- hexagonal HgO, iridium-for-mercury substitution, 8.33% Ir substitution: r2SCAN calculated width of the largest electronic gap close to E_F 0.312 eV, calculated energy separation between the highest filled and lowest empty states 0.000 eV [measured: undoped HgO (montroydite, Pnma): band gap 1.9 eV]
- In3Ga3As4Sb2 (No. 6): HSE06 calculated width of the largest electronic gap close to E_F 0.245 eV, calculated energy separation between the highest filled and lowest empty states 0.245 eV
- Zr3GeO8 (No. 121), iridium-for-germanium substitution, substituted fraction x = 1/4: r²SCAN0 calculated width of the largest electronic gap close to E_F 3.627 eV, calculated energy separation between the highest filled and lowest empty states 3.627 eV, net magnetic moment of the simulation cell (spin only) 1 μ_B, maximum atom-resolved spin moment 0.727 μ_B
- YScN2 (No. 164), neutral nitrogen vacancy defect (next to 3 Sc and 3 Y), 48-atom simulation cell: HSE06 calculated width of the largest electronic gap close to E_F 0.731 eV, calculated energy separation between the highest filled and lowest empty states 0.000 eV
- Cs2BiCl5 (I4mm), neutral Cs vacancy, 32-atom cell: r2SCAN calculated width of the largest electronic gap close to E_F 3.723 eV, calculated energy separation between the highest filled and lowest empty states 0.000 eV
- chalcopyrite CuAlSe2, arsenic-for-copper substitution, 25% As substitution: HSE06 calculated width of the largest electronic gap close to E_F 1.373 eV, calculated energy separation between the highest filled and lowest empty states 1.373 eV [measured: undoped CuAlSe2 (chalcopyrite, I-42d): band gap 2.7 eV (direct)]
- Ga4Al4P7As (P1), neutral Al-on-Ga antisite (site 2 of 4), 32-atom cell: HSE06 calculated width of the largest electronic gap close to E_F 2.218 eV, calculated energy separation between the highest filled and lowest empty states 2.218 eV
- Cs4HBr3 (Cmmm), Te substituting for Br (site 1 of 2), 8.33% Te: DD-RSH-CAM (remark: doubtful) calculated width of the largest electronic gap close to E_F 3.148 eV